DFT results

When the S(Ge)–Al(Ge) pair in Ge (at the measured lattice, charge 0, spin 1/2, about C3v symmetry, nucleus: Ge with 4 Ge at 2.45 Å, 6.1 Å from the atom with the most spin, mean of 6 alike) is calculated with DFT-HSE06 (remark: the cell is far too small for this state; sensitive to the k-mesh; the isotropic part lacks core polarization), the isotropic component of the germanium-73 hyperfine tensor is -16.7 MHz and the anisotropic ⁷³Ge hyperfine coupling constant b (A∥ = a + 2b) is -0.43 MHz.